compound & symmetry & functional & longitudinal wave velocity of the polycrystalline aggregate [km s⁻¹] & aggregate shear-wave velocity V$_{S}$ [km s⁻¹] & Θ$_{D}$ (elastic) [K] \\
\hline
YInV$_{2}$O$_{8}$ & #82 & DFT (PBEsol) & 6.475 & 3.049 & 455.6 \\